{"compound": "zinc-blende GaP", "space_group": "F-43m", "system": "Mn on Ga's site, charge 0, spin 2, about C3v symmetry, nucleus: Ga with 4 P at 2.36 to 2.37 Å, 3.86 Å from the atom with the most spin, mean of 3 alike", "method": "DD-PBE0 on HSE06 geometries", "net spin within the atom's Voronoi cell [electrons]": 0.011}
{"compound": "diffusion of the pair of substitutional Zn and a vacancy on Al sites along the Σ5 (310)[001] symmetric tilt grain boundary in L12 Al3Sc", "method": "DFT (r2SCAN)", "remark": "not checked against measurements", "defect formation energy at the boundary minus that of the same defect in bulk Al3Sc [eV]": -1.38}
{"compound": "AlOs", "space_group": "Pm-3m", "system": "Br interstitial migration, p(Br2) = 1 bar, dilute-solution approximation, compound formation neglected", "method": "PBEsol + harmonic transition-state theory on rescaled r2SCAN geometries and vibrations", "remark": "not checked against measurements; the small cell strains the interstitial, raising its energy; the small cell strains the saddle, raising its energy", "log10 permeability in atoms/(m·s) at 100 °C": -102.0, "log10 permeability in atoms/(m·s) at 400 °C": -48.8, "log10 permeability in atoms/(m·s) at 800 °C": -24.1}
{"compound": "AgCl(100)", "system": "reaction Ag(CO)* + Cl* → Ag vacancy + AgCl(CO)(g) at a top Ag atom (originally bonded to 4 Cl), 1.81 nm² cell", "method": "rev-vdW-DF2//r2SCAN+rVV10", "remark": "not checked against measurements; the whole slab distorted, so it may not be the real surface", "E_des of the etch product [eV]": 1.38}
{"compound": "SnF4 (001)", "system": "reaction Sn(acnac)* + 3 F* → Sn vacancy + SnF3(acnac)(g) (acnac = 4-iminopent-2-en-2-olate) at a top Sn atom (originally bonded to 6 F), lateral cell area of 1.65 nm²", "method": "r2SCAN+rVV10", "remark": "not checked against measurements", "E_des of the etch product [eV]": 4.65}
{"compound": "hafnium oxide (HfO2)", "space_group": "Pca21", "system": "substitutional La on the Hf site complexed with substitutional La on the Hf site, charge -1, spin 1/2, about C1 symmetry, nucleus: Hf with 7 O at 1.99 to 2.23 Å, 2.2 Å from the atom with the most spin", "method": "DD-PBE0 on HSE06 geometries", "remark": "this charge is never the stable one; the defect's images may have set the spin's place; the electron may be partly the host's own; the isotropic part lacks core polarization", "isotropic hyperfine coupling constant of ¹⁷⁷Hf [MHz]": -23.1, "¹⁷⁷Hf anisotropic hyperfine parameter b (A∥ = a + 2b) [MHz]": -0.75}
{"compound": "the aqueous oxidation of the Si-Si bond of Si(OH)3-SiH2PH2 (a cluster model of phosphorus-doped silicon) by H2O2", "system": "3 further explicit waters, etchant at 1 mol/L, multistep oxidation", "method": "r2SCAN-D4/SMD//B3LYP-D4", "remark": "this method missed its lab check", "ΔG‡(25 °C, largest rise from reactants or any earlier minimum) [kJ mol⁻¹]": 62.2, "base-10 logarithm of the per-bond Eyring rate in s⁻¹ at 25 °C and an etchant concentration of 1 mol L⁻¹": 1.9}
{"compound": "pentatitanium trisilicide (Ti5Si3)", "space_group": "P63/mcm", "system": "substitutional K on the Si site", "method": "DFT (r2SCAN)", "local magnetic moment on K [μ_B]": 0.03, "relaxation volume ΔV_rel [Å3]": 14.1, "minimum K-Ti distance [Å]": 2.50, "minimum K-Si distance [Å]": 3.18}
{"compound": "gas-phase ion-pair formation e⁻ + ScCl2(NMe2) → ScCl(NMe2)⁺ + Cl⁻ + e⁻", "method": "CCSD(T)//ωB97X-D3(BJ)", "remark": "not checked against measurements", "0 K thermochemical threshold energy [eV]": 7.95}
{"compound": "aluminum nitride (AlN)", "system": "substitutional Zn on the Al site complexed with substitutional Li on the Al site, charge 0, spin 3/2, about Cs symmetry, nucleus: N with 3 Al at 1.86 to 1.87 Å and 1 Li at 2.02 Å, 3.29 Å from the atom with the most spin", "method": "hybrid DFT (HSE06)", "isotropic hyperfine parameter A_iso of ¹⁴N [MHz]": 5.21, "dipolar hyperfine coupling T of ¹⁴N (A∥ = A_iso + 2T) [MHz]": 2.27, "¹⁴N nuclear quadrupole coupling constant [MHz]": 0.69, "asymmetry parameter of the electric-field-gradient (EFG) tensor": 0.02, "net spin within the atom's Voronoi cell [electrons]": 0.180, "local s-channel spin population (PAW-sphere projection) [electrons]": 0.008}
{"compound": "bare, unpassivated (110) NiAl", "system": "F atom (bonded to Al and Ni of the surface; one of 2 alike) of reacted SF4 (split into S (on Al and Ni), 2 × F (on Al and Ni) and 2 × F (on Al)), coverage = 1.08/nm2", "method": "PBEsol ΔSCF on r2SCAN+rVV10 geometries", "remark": "not checked against measurements; other products may be lower", "ΔE_B(F 1s) + Φ(adsorbate-free surface), relative to the average over 4 F bonded to S in gaseous SF4 [eV]": -4.84}
{"compound": "cubic yttrium oxide", "system": "substitutional Zn on the Y site, charge +2, spin 3/2, on the Y site with 6 O at a mean 2.28 Å, about C3 symmetry, nucleus: O with 1 Zn at 1.94 Å and 3 Y at 2.30 to 2.36 Å, 2.91 Å from the atom with the most spin, mean of 3 alike", "method": "hybrid DFT (HSE06)", "remark": "a lower, rearranged state exists; the ground state is unsure", "l = 1 component of the spin population in the atom's PAW sphere [electrons]": 0.044}
{"compound": "a-InGaZnO (In:Ga:Zn = 1:3:6)", "system": "In atom (bonded to 5 O; 3.08 Å from the defect) at an O vacancy (charge +2; the missing O was bonded to 1 In and 3 Zn; nearest metals Zn at 2.2 Å, Zn at 2.2 Å, Zn at 2.3 Å, In at 2.4 Å and Zn at 3.0 Å)", "method": "DFT (r2SCAN)", "remark": "such values missed their lab check, which had only other elements; a learned potential made the glass; includes a lasting rearrangement of the glass", "indium-115 quadrupolar coupling C_Q [MHz]": -363, "EFG tensor asymmetry": 0.04}
{"compound": "encounter complex in the gas-phase protolytic reaction of PtF6 with CH3SH yielding Pt(CH3S)F5 and HF", "system": "spin multiplicity 3", "method": "ωB97X-D3(BJ)", "distance between the Pt and F atoms whose bond is broken in the reaction [Å]": 2.04, "Mayer bond order of the Pt–F bond broken in the reaction": 0.42, "distance between the H and S atoms whose bond is broken in the reaction [Å]": 1.67, "Mayer bond order of the H–S bond broken in the reaction": 0.49, "r_Pt–S (bond formed during the reaction) [Å]": 3.95, "Pt-S Mayer bond order (bond formed by the reaction)": 0.00}
{"compound": "α-Al2O3", "space_group": "R-3c", "system": "Ga on Al's site next to interstitial Cu, charge +3, spin 1, about C1 symmetry, nucleus: Ga with 6 O at 1.85 to 2.20 Å, part of the defect, 3.78 Å from the atom with the most spin", "method": "hybrid DFT (HSE06)", "remark": "the isotropic part lacks core polarization", "gallium-69 contact hyperfine constant [MHz]": -3.37, "⁶⁹Ga anisotropic hyperfine parameter b (A∥ = a + 2b) [MHz]": 0.78}
{"compound": "ZrSSe (S-Zr-Se from the bottom) on SnSe2 bilayer sliding from AbC AcB to AbC BaC stacking", "system": "stacking order: bottom → top, anions: uppercase, in-plane lattices: strained to match", "method": "optB86b-vdW", "remark": "not checked against measurements", "lattice constant [Å]": 3.766, "change in the vacuum-to-vacuum electric potential difference, top minus bottom [mV]": -14.5, "switchable 2D polarization (half the absolute change in out-of-plane dipole moment per unit area) [pC/m]": 0.064}